hexagonal zirconium copper arsenide (Zr6CuAs2) (space group P-62m), (10-10) surface plane, 12.8 Å thick film by HSE06 => mean density of states in a window of roughly ±0.2 eV centred on E_F 0.659 states/eV per atom
MnFe4Ni5 (space group P4/m), (110) surface, 3.9 Å film by PBEsol+SOC => mean density of states in a window of roughly ±0.2 eV centred on E_F 1.155 states/eV per atom, maximum atom-resolved spin moment 3.196 Bohr magnetons, largest orbital moment magnitude on any atom 0.060 Bohr magnetons
hexagonal scandium indium gallium nitride (Sc4InGaN2) (space group P-6m2), (11-20) surface plane, 8.0 Å thick film by r2SCAN+SOC => mean density of states in a window of roughly ±0.2 eV centred on E_F 0.594 states/eV per atom
tetragonal Sc-Hf-Ag compound ScHfAg4(101) surface (space group P4/mmm), 13.0 Å thick film by PBEsol => mean density of states in a window of roughly ±0.2 eV centred on E_F 0.811 states/eV per atom